crystal; space group; system; theory; remark; result
ordered Mg0.5Cd0.5Se; Pmn2_1; temperature: 300, mass of: Cd, mass: 65.4; Boltzmann equation in r²SCAN+rVV10, with Cd's mass set to 65.4; -; "orientation-averaged phonon thermal conductivity at 300 K from the Boltzmann transport equation using r²SCAN and a modified mass for one element 6.83 W/mK; phonon thermal conductivity κph in the highest-κ direction at 300 K, from the Boltzmann equation with r2SCAN and a modified mass for one element 7.54 W/mK; lowest directional κL at 300 K (r2SCAN, phonon BTE, mass of one element altered) 6.16 W/mK; κ_lat anisotropy ratio (max/min) at 300 K from the r2SCAN phonon BTE with mass substitution on a single element 1.23; r2SCAN BTE isotope-pure κph at T = 300 K, averaged over directions, with one element assigned a different mass 7.00 W/mK; mean fractional linewidth ⟨Γ/ω⟩ at T = 300 K from the phonon BTE (r2SCAN, one element assigned a different mass) 1.30 %"
CdP4; P2_1/c; temperature: 300, mass of: Cd, mass: 31.0; Boltzmann equation in r²SCAN+rVV10, with Cd's mass set to 31; -; "orientation-averaged phonon thermal conductivity at 300 K from the Boltzmann transport equation using r²SCAN and a modified mass for one element 1.83 W/mK; phonon thermal conductivity κph in the highest-κ direction at 300 K, from the Boltzmann equation with r2SCAN and a modified mass for one element 2.08 W/mK; lowest directional κL at 300 K (r2SCAN, phonon BTE, mass of one element altered) 1.54 W/mK; κ_lat anisotropy ratio (max/min) at 300 K from the r2SCAN phonon BTE with mass substitution on a single element 1.36; r2SCAN BTE isotope-pure κph at T = 300 K, averaged over directions, with one element assigned a different mass 1.83 W/mK; mean fractional linewidth ⟨Γ/ω⟩ at T = 300 K from the phonon BTE (r2SCAN, one element assigned a different mass) 5.70 %"
Ca3SnN3; R-3; temperature: 300, mass of: Sn, mass: 72.6; Boltzmann equation in r²SCAN, with Sn's mass set to 72.6; -; "orientation-averaged phonon thermal conductivity at 300 K from the Boltzmann transport equation using r²SCAN and a modified mass for one element 4.36 W/mK; phonon thermal conductivity κph in the highest-κ direction at 300 K, from the Boltzmann equation with r2SCAN and a modified mass for one element 4.78 W/mK; lowest directional κL at 300 K (r2SCAN, phonon BTE, mass of one element altered) 3.52 W/mK; κ_lat anisotropy ratio (max/min) at 300 K from the r2SCAN phonon BTE with mass substitution on a single element 1.36; r2SCAN BTE isotope-pure κph at T = 300 K, averaged over directions, with one element assigned a different mass 4.38 W/mK; mean fractional linewidth ⟨Γ/ω⟩ at T = 300 K from the phonon BTE (r2SCAN, one element assigned a different mass) 2.84 %"
CdGa4Bi4S; R3m; temperature: 300, mass of: Ga, mass: 209.0; Boltzmann equation in r²SCAN+rVV10, with Ga's mass set to 209; "without scattering by electrons; metallic, and in good metals electrons carry most of the heat; the lattice part leaves out scattering by electrons, so may be too high"; "orientation-averaged phonon thermal conductivity at 300 K from the Boltzmann transport equation using r²SCAN and a modified mass for one element 5.08 W/mK; phonon thermal conductivity κph in the highest-κ direction at 300 K, from the Boltzmann equation with r2SCAN and a modified mass for one element 5.97 W/mK; lowest directional κL at 300 K (r2SCAN, phonon BTE, mass of one element altered) 3.28 W/mK; κ_lat anisotropy ratio (max/min) at 300 K from the r2SCAN phonon BTE with mass substitution on a single element 1.82; r2SCAN BTE isotope-pure κph at T = 300 K, averaged over directions, with one element assigned a different mass 5.12 W/mK; BTE-calculated LTC along the a axis at 300 K using r2SCAN with one element assigned a different mass 5.97 W/mK"
Ho2C2Te; C2/c; temperature: 300, mass of: Ho, mass: 232.0; Boltzmann equation in r²SCAN, with Ho's mass set to 232; "without scattering by electrons; metallic, and in good metals electrons carry most of the heat; the lattice part leaves out scattering by electrons, so may be too high"; "orientation-averaged phonon thermal conductivity at 300 K from the Boltzmann transport equation using r²SCAN and a modified mass for one element 1.80 W/mK; phonon thermal conductivity κph in the highest-κ direction at 300 K, from the Boltzmann equation with r2SCAN and a modified mass for one element 2.05 W/mK; lowest directional κL at 300 K (r2SCAN, phonon BTE, mass of one element altered) 1.52 W/mK; κ_lat anisotropy ratio (max/min) at 300 K from the r2SCAN phonon BTE with mass substitution on a single element 1.35; r2SCAN BTE isotope-pure κph at T = 300 K, averaged over directions, with one element assigned a different mass 1.82 W/mK; BTE-calculated LTC along the a axis at 300 K using r2SCAN with one element assigned a different mass 1.94 W/mK"
Zr3Te4S2; C2/m; temperature: 300, mass of: S, mass: 127.6; Boltzmann equation in r²SCAN+rVV10, with S's mass set to 127.6; "without scattering by electrons; metallic, and in good metals electrons carry most of the heat; the lattice part leaves out scattering by electrons, so may be too high"; "orientation-averaged phonon thermal conductivity at 300 K from the Boltzmann transport equation using r²SCAN and a modified mass for one element 4.44 W/mK; phonon thermal conductivity κph in the highest-κ direction at 300 K, from the Boltzmann equation with r2SCAN and a modified mass for one element 7.75 W/mK; lowest directional κL at 300 K (r2SCAN, phonon BTE, mass of one element altered) 0.93 W/mK; κ_lat anisotropy ratio (max/min) at 300 K from the r2SCAN phonon BTE with mass substitution on a single element 8.32; r2SCAN BTE isotope-pure κph at T = 300 K, averaged over directions, with one element assigned a different mass 4.49 W/mK; BTE-calculated LTC along the a axis at 300 K using r2SCAN with one element assigned a different mass 4.65 W/mK"
SmCrB4; Pbam; temperature: 300, mass of: Sm, mass: 24.0; Boltzmann equation in r²SCAN, with Sm's mass set to 24; "without scattering by electrons or spins; metallic, and in good metals electrons carry most of the heat; the lattice part leaves out scattering by electrons, so may be too high"; "orientation-averaged phonon thermal conductivity at 300 K from the Boltzmann transport equation using r²SCAN and a modified mass for one element 41.86 W/mK; phonon thermal conductivity κph in the highest-κ direction at 300 K, from the Boltzmann equation with r2SCAN and a modified mass for one element 52.53 W/mK; lowest directional κL at 300 K (r2SCAN, phonon BTE, mass of one element altered) 34.16 W/mK; κ_lat anisotropy ratio (max/min) at 300 K from the r2SCAN phonon BTE with mass substitution on a single element 1.54; r2SCAN BTE isotope-pure κph at T = 300 K, averaged over directions, with one element assigned a different mass 45.21 W/mK; BTE-calculated LTC along the a axis at 300 K using r2SCAN with one element assigned a different mass 38.90 W/mK"
Ga4SnAs2Se; I-42m; temperature: 300, mass of: As, mass: 121.8; Boltzmann equation in r²SCAN+rVV10, with As's mass set to 121.8; -; "orientation-averaged phonon thermal conductivity at 300 K from the Boltzmann transport equation using r²SCAN and a modified mass for one element 12.92 W/mK; phonon thermal conductivity κph in the highest-κ direction at 300 K, from the Boltzmann equation with r2SCAN and a modified mass for one element 14.09 W/mK; lowest directional κL at 300 K (r2SCAN, phonon BTE, mass of one element altered) 10.58 W/mK; κ_lat anisotropy ratio (max/min) at 300 K from the r2SCAN phonon BTE with mass substitution on a single element 1.33; r2SCAN BTE isotope-pure κph at T = 300 K, averaged over directions, with one element assigned a different mass 13.14 W/mK; mean fractional linewidth ⟨Γ/ω⟩ at T = 300 K from the phonon BTE (r2SCAN, one element assigned a different mass) 0.77 %"
Ca2NdTaO6; Pc; temperature: 300, mass of: Nd, mass: 40.1; Boltzmann equation in r²SCAN, with Nd's mass set to 40.1; -; "orientation-averaged phonon thermal conductivity at 300 K from the Boltzmann transport equation using r²SCAN and a modified mass for one element 2.17 W/mK; phonon thermal conductivity κph in the highest-κ direction at 300 K, from the Boltzmann equation with r2SCAN and a modified mass for one element 2.31 W/mK; lowest directional κL at 300 K (r2SCAN, phonon BTE, mass of one element altered) 2.05 W/mK; κ_lat anisotropy ratio (max/min) at 300 K from the r2SCAN phonon BTE with mass substitution on a single element 1.13; r2SCAN BTE isotope-pure κph at T = 300 K, averaged over directions, with one element assigned a different mass 2.17 W/mK; mean fractional linewidth ⟨Γ/ω⟩ at T = 300 K from the phonon BTE (r2SCAN, one element assigned a different mass) 4.64 %"
Y2MgTe4; Fd-3m; temperature: 300, mass of: Mg, mass: 112.0; Boltzmann equation in r²SCAN, with Mg's mass set to 112; -; "orientation-averaged phonon thermal conductivity at 300 K from the Boltzmann transport equation using r²SCAN and a modified mass for one element 3.09 W/mK; phonon thermal conductivity κph in the highest-κ direction at 300 K, from the Boltzmann equation with r2SCAN and a modified mass for one element 3.09 W/mK; lowest directional κL at 300 K (r2SCAN, phonon BTE, mass of one element altered) 3.09 W/mK; κ_lat anisotropy ratio (max/min) at 300 K from the r2SCAN phonon BTE with mass substitution on a single element 1.00; r2SCAN BTE isotope-pure κph at T = 300 K, averaged over directions, with one element assigned a different mass 3.13 W/mK; mean fractional linewidth ⟨Γ/ω⟩ at T = 300 K from the phonon BTE (r2SCAN, one element assigned a different mass) 1.32 %"
CdCN2; R-3m; temperature: 300, mass of: Cd, mass: 24.3; Boltzmann equation in r²SCAN, with Cd's mass set to 24.3; -; "orientation-averaged phonon thermal conductivity at 300 K from the Boltzmann transport equation using r²SCAN and a modified mass for one element 10.65 W/mK; phonon thermal conductivity κph in the highest-κ direction at 300 K, from the Boltzmann equation with r2SCAN and a modified mass for one element 13.91 W/mK; lowest directional κL at 300 K (r2SCAN, phonon BTE, mass of one element altered) 9.02 W/mK; κ_lat anisotropy ratio (max/min) at 300 K from the r2SCAN phonon BTE with mass substitution on a single element 1.54; r2SCAN BTE isotope-pure κph at T = 300 K, averaged over directions, with one element assigned a different mass 10.69 W/mK; mean fractional linewidth ⟨Γ/ω⟩ at T = 300 K from the phonon BTE (r2SCAN, one element assigned a different mass) 3.22 %"
Y3InTe2; Immm; temperature: 300, mass of: In, mass: 27.0; Boltzmann equation in r²SCAN+rVV10, with In's mass set to 27; "without scattering by electrons; metallic, and in good metals electrons carry most of the heat; the lattice part leaves out scattering by electrons, so may be too high"; "orientation-averaged phonon thermal conductivity at 300 K from the Boltzmann transport equation using r²SCAN and a modified mass for one element 18.85 W/mK; phonon thermal conductivity κph in the highest-κ direction at 300 K, from the Boltzmann equation with r2SCAN and a modified mass for one element 24.05 W/mK; lowest directional κL at 300 K (r2SCAN, phonon BTE, mass of one element altered) 16.09 W/mK; κ_lat anisotropy ratio (max/min) at 300 K from the r2SCAN phonon BTE with mass substitution on a single element 1.50; r2SCAN BTE isotope-pure κph at T = 300 K, averaged over directions, with one element assigned a different mass 19.29 W/mK; BTE-calculated LTC along the a axis at 300 K using r2SCAN with one element assigned a different mass 16.41 W/mK"
Ruddlesden-Popper Ba2SnO4; -; temperature: 300, mass of: Ba, mass: 24.0; Boltzmann equation in r²SCAN, with Ba's mass set to 24; -; "orientation-averaged phonon thermal conductivity at 300 K from the Boltzmann transport equation using r²SCAN and a modified mass for one element 8.68 W/mK; phonon thermal conductivity κph in the highest-κ direction at 300 K, from the Boltzmann equation with r2SCAN and a modified mass for one element 9.82 W/mK; lowest directional κL at 300 K (r2SCAN, phonon BTE, mass of one element altered) 6.41 W/mK; κ_lat anisotropy ratio (max/min) at 300 K from the r2SCAN phonon BTE with mass substitution on a single element 1.53; r2SCAN BTE isotope-pure κph at T = 300 K, averaged over directions, with one element assigned a different mass 8.75 W/mK; mean fractional linewidth ⟨Γ/ω⟩ at T = 300 K from the phonon BTE (r2SCAN, one element assigned a different mass) 1.91 %"
Sr2Zr7O16; R-3; temperature: 300, mass of: Zr, mass: 178.5; Boltzmann equation in r²SCAN, with Zr's mass set to 178.5; -; "orientation-averaged phonon thermal conductivity at 300 K from the Boltzmann transport equation using r²SCAN and a modified mass for one element 5.68 W/mK; phonon thermal conductivity κph in the highest-κ direction at 300 K, from the Boltzmann equation with r2SCAN and a modified mass for one element 6.27 W/mK; lowest directional κL at 300 K (r2SCAN, phonon BTE, mass of one element altered) 5.39 W/mK; κ_lat anisotropy ratio (max/min) at 300 K from the r2SCAN phonon BTE with mass substitution on a single element 1.16; r2SCAN BTE isotope-pure κph at T = 300 K, averaged over directions, with one element assigned a different mass 5.73 W/mK; mean fractional linewidth ⟨Γ/ω⟩ at T = 300 K from the phonon BTE (r2SCAN, one element assigned a different mass) 2.35 %"
Cd3BeS4; I-42m; temperature: 300, grain: 20, mass of: Be, mass: 112.4; Boltzmann equation in r²SCAN, with Be's mass set to 112.4; -; "orientation-averaged phonon thermal conductivity at 300 K from the Boltzmann transport equation using r²SCAN and a modified mass for one element 8.70 W/mK; phonon thermal conductivity κph in the highest-κ direction at 300 K, from the Boltzmann equation with r2SCAN and a modified mass for one element 8.94 W/mK; lowest directional κL at 300 K (r2SCAN, phonon BTE, mass of one element altered) 8.22 W/mK; κ_lat anisotropy ratio (max/min) at 300 K from the r2SCAN phonon BTE with mass substitution on a single element 1.09; r2SCAN BTE isotope-pure κph at T = 300 K, averaged over directions, with one element assigned a different mass 8.91 W/mK; mean fractional linewidth ⟨Γ/ω⟩ at T = 300 K from the phonon BTE (r2SCAN, one element assigned a different mass) 0.98 %"
ordered Mg0.5Zn0.5O; P3m1; temperature: 300, mass of: Mg, mass: 65.4; Boltzmann equation in r²SCAN, with Mg's mass set to 65.4; -; "orientation-averaged phonon thermal conductivity at 300 K from the Boltzmann transport equation using r²SCAN and a modified mass for one element 49.23 W/mK; phonon thermal conductivity κph in the highest-κ direction at 300 K, from the Boltzmann equation with r2SCAN and a modified mass for one element 50.58 W/mK; lowest directional κL at 300 K (r2SCAN, phonon BTE, mass of one element altered) 46.53 W/mK; κ_lat anisotropy ratio (max/min) at 300 K from the r2SCAN phonon BTE with mass substitution on a single element 1.09; r2SCAN BTE isotope-pure κph at T = 300 K, averaged over directions, with one element assigned a different mass 55.74 W/mK; mean fractional linewidth ⟨Γ/ω⟩ at T = 300 K from the phonon BTE (r2SCAN, one element assigned a different mass) 0.74 %"
ZnAlSbSe; R3m; temperature: 300, mass of: Se, mass: 127.6; Boltzmann equation in r²SCAN+rVV10, with Se's mass set to 127.6; -; "orientation-averaged phonon thermal conductivity at 300 K from the Boltzmann transport equation using r²SCAN and a modified mass for one element 8.53 W/mK; phonon thermal conductivity κph in the highest-κ direction at 300 K, from the Boltzmann equation with r2SCAN and a modified mass for one element 9.65 W/mK; lowest directional κL at 300 K (r2SCAN, phonon BTE, mass of one element altered) 7.96 W/mK; κ_lat anisotropy ratio (max/min) at 300 K from the r2SCAN phonon BTE with mass substitution on a single element 1.21; r2SCAN BTE isotope-pure κph at T = 300 K, averaged over directions, with one element assigned a different mass 8.68 W/mK; mean fractional linewidth ⟨Γ/ω⟩ at T = 300 K from the phonon BTE (r2SCAN, one element assigned a different mass) 1.47 %"
B6P; R-3m; temperature: 300, mass of: P, mass: 74.9; Boltzmann equation in r²SCAN, with P's mass set to 74.9; -; "orientation-averaged phonon thermal conductivity at 300 K from the Boltzmann transport equation using r²SCAN and a modified mass for one element 166.54 W/mK; phonon thermal conductivity κph in the highest-κ direction at 300 K, from the Boltzmann equation with r2SCAN and a modified mass for one element 173.17 W/mK; lowest directional κL at 300 K (r2SCAN, phonon BTE, mass of one element altered) 153.29 W/mK; κ_lat anisotropy ratio (max/min) at 300 K from the r2SCAN phonon BTE with mass substitution on a single element 1.13; r2SCAN BTE isotope-pure κph at T = 300 K, averaged over directions, with one element assigned a different mass 180.46 W/mK; mean fractional linewidth ⟨Γ/ω⟩ at T = 300 K from the phonon BTE (r2SCAN, one element assigned a different mass) 0.16 %"
Cu2GeO3; Cmc21; temperature: 300, mass of: Ge, mass: 28.1; Boltzmann equation in r²SCAN, with Ge's mass set to 28.1; -; "orientation-averaged phonon thermal conductivity at 300 K from the Boltzmann transport equation using r²SCAN and a modified mass for one element 2.33 W/mK; phonon thermal conductivity κph in the highest-κ direction at 300 K, from the Boltzmann equation with r2SCAN and a modified mass for one element 2.91 W/mK; lowest directional κL at 300 K (r2SCAN, phonon BTE, mass of one element altered) 1.91 W/mK; κ_lat anisotropy ratio (max/min) at 300 K from the r2SCAN phonon BTE with mass substitution on a single element 1.52; r2SCAN BTE isotope-pure κph at T = 300 K, averaged over directions, with one element assigned a different mass 2.34 W/mK; mean fractional linewidth ⟨Γ/ω⟩ at T = 300 K from the phonon BTE (r2SCAN, one element assigned a different mass) 4.02 %"
Sc2AlN; C2/c; temperature: 300, mass of: Al, mass: 7.0; Boltzmann equation in r²SCAN, with Al's mass set to 7; "without scattering by electrons; metallic, and in good metals electrons carry most of the heat; the lattice part leaves out scattering by electrons, so may be too high"; "orientation-averaged phonon thermal conductivity at 300 K from the Boltzmann transport equation using r²SCAN and a modified mass for one element 10.07 W/mK; phonon thermal conductivity κph in the highest-κ direction at 300 K, from the Boltzmann equation with r2SCAN and a modified mass for one element 11.99 W/mK; lowest directional κL at 300 K (r2SCAN, phonon BTE, mass of one element altered) 6.68 W/mK; κ_lat anisotropy ratio (max/min) at 300 K from the r2SCAN phonon BTE with mass substitution on a single element 1.80; r2SCAN BTE isotope-pure κph at T = 300 K, averaged over directions, with one element assigned a different mass 10.07 W/mK; BTE-calculated LTC along the a axis at 300 K using r2SCAN with one element assigned a different mass 11.99 W/mK"
ordered Cd0.8Zn0.2Se; R3m; temperature: 300, mass of: Se, mass: 32.1; Boltzmann equation in r²SCAN, with Se's mass set to 32.1; -; "orientation-averaged phonon thermal conductivity at 300 K from the Boltzmann transport equation using r²SCAN and a modified mass for one element 5.85 W/mK; phonon thermal conductivity κph in the highest-κ direction at 300 K, from the Boltzmann equation with r2SCAN and a modified mass for one element 6.09 W/mK; lowest directional κL at 300 K (r2SCAN, phonon BTE, mass of one element altered) 5.35 W/mK; κ_lat anisotropy ratio (max/min) at 300 K from the r2SCAN phonon BTE with mass substitution on a single element 1.14; r2SCAN BTE isotope-pure κph at T = 300 K, averaged over directions, with one element assigned a different mass 6.04 W/mK; mean fractional linewidth ⟨Γ/ω⟩ at T = 300 K from the phonon BTE (r2SCAN, one element assigned a different mass) 1.85 %"
ZnSiAsP; Cc; temperature: 300, mass of: Si, mass: 65.4; Boltzmann equation in r²SCAN+rVV10, with Si's mass set to 65.4; -; "orientation-averaged phonon thermal conductivity at 300 K from the Boltzmann transport equation using r²SCAN and a modified mass for one element 24.55 W/mK; phonon thermal conductivity κph in the highest-κ direction at 300 K, from the Boltzmann equation with r2SCAN and a modified mass for one element 25.92 W/mK; lowest directional κL at 300 K (r2SCAN, phonon BTE, mass of one element altered) 23.71 W/mK; κ_lat anisotropy ratio (max/min) at 300 K from the r2SCAN phonon BTE with mass substitution on a single element 1.09; r2SCAN BTE isotope-pure κph at T = 300 K, averaged over directions, with one element assigned a different mass 25.41 W/mK; mean fractional linewidth ⟨Γ/ω⟩ at T = 300 K from the phonon BTE (r2SCAN, one element assigned a different mass) 0.71 %"
wolframite InTaO4; P2/c; temperature: 300, grain: 20, mass of: Ta, mass: 114.8; Boltzmann equation in r²SCAN, with Ta's mass set to 114.8; -; "orientation-averaged phonon thermal conductivity at 300 K from the Boltzmann transport equation using r²SCAN and a modified mass for one element 12.57 W/mK; phonon thermal conductivity κph in the highest-κ direction at 300 K, from the Boltzmann equation with r2SCAN and a modified mass for one element 15.70 W/mK; lowest directional κL at 300 K (r2SCAN, phonon BTE, mass of one element altered) 9.29 W/mK; κ_lat anisotropy ratio (max/min) at 300 K from the r2SCAN phonon BTE with mass substitution on a single element 1.69; r2SCAN BTE isotope-pure κph at T = 300 K, averaged over directions, with one element assigned a different mass 12.58 W/mK; mean fractional linewidth ⟨Γ/ω⟩ at T = 300 K from the phonon BTE (r2SCAN, one element assigned a different mass) 1.43 %"
Li2ZnSnTe4; I-42m; temperature: 300, mass of: Li, mass: 107.9; Boltzmann equation in r²SCAN, with Li's mass set to 107.9; -; "orientation-averaged phonon thermal conductivity at 300 K from the Boltzmann transport equation using r²SCAN and a modified mass for one element 2.90 W/mK; phonon thermal conductivity κph in the highest-κ direction at 300 K, from the Boltzmann equation with r2SCAN and a modified mass for one element 3.41 W/mK; lowest directional κL at 300 K (r2SCAN, phonon BTE, mass of one element altered) 1.88 W/mK; κ_lat anisotropy ratio (max/min) at 300 K from the r2SCAN phonon BTE with mass substitution on a single element 1.82; r2SCAN BTE isotope-pure κph at T = 300 K, averaged over directions, with one element assigned a different mass 2.98 W/mK; mean fractional linewidth ⟨Γ/ω⟩ at T = 300 K from the phonon BTE (r2SCAN, one element assigned a different mass) 1.70 %"